Compound & Functional & Remark & Result \\
\hline
Nb(110) on TiO2-ended BaTiO3(001) (cubic perovskite structure) & r2SCAN+rVV10 & this method failed a lab check: a work of adhesion's change between two substrates & work of separation W_sep 3.13 J m⁻²; work of adhesion W_ad (at most 2γ_metal) 3.13 J m⁻²; Young–Dupré contact angle 74.8 ° \\
Fm-3m ThGe(100) on Im-3m W(110) & r2SCAN+rVV10 & - & work of separation W_sep 3.41 J m⁻²; d_min (film–substrate) 2.55 angstrom; work function of ThGe minus that of W -1.11 eV \\
Pm-3n Mo3Ge(100) on Pca21 ZrO2(100) & r2SCAN+rVV10 & this method failed a lab check: work of separation & work of separation W_sep 2.15 J m⁻² \\
AuI (001) on CuInSe2 (110) & r2SCAN+rVV10 & - & work of separation W_sep 0.191 J m⁻²; d_min (film–substrate) 3.46 angstrom; interface dipole -0.0972 eV \\
P63/mmc Mg(0001) on Fm-3m Ag(111) & r2SCAN+rVV10 & - & work of separation W_sep 1.84 J m⁻²; d_min (film–substrate) 2.62 angstrom; work function of Mg minus that of Ag -0.613 eV \\
ZrSi2 (010) on Nd2O2Te (103), fit 4 & r2SCAN+rVV10 & this method failed a lab check: work of separation & work of separation W_sep 1.59 J m⁻² \\
hexagonal GaN (10-10) on Sr2Si (100) & r2SCAN+rVV10 & - & work of separation W_sep 1.58 J m⁻²; d_min (film–substrate) 2.48 angstrom; interface dipole 1.72 eV \\
Sb (0001) on Bi2Te2Se (0001) & r2SCAN+rVV10 & this method failed a lab check: work of separation & work of separation W_sep 0.381 J m⁻² \\